DFT (LDA) predicts that F$_6$IrLi [R$\bar{3}$m] (remark: doubtful: it includes the strain energy of another functional's geometry) has an enthalpy of formation of -1.90 eV per atom. DFT-PBEsol predicts that Al$_5$Ni$_3$ [C2/m] has an enthalpy of formation of -0.43 eV per atom.